formula, symmetry, theory, result
CaCN2, R-3m, hybrid DFT (HSE06), calculated band gap 4.82 eV
Nb3SnH2, P42/mmc, DFT (r2SCAN), "highest vibration at Γ, without the longitudinal shift 1576 cm⁻¹; lowest optical vibration 94 cm⁻¹; frequency of H in step with its own copies 1291 cm⁻¹"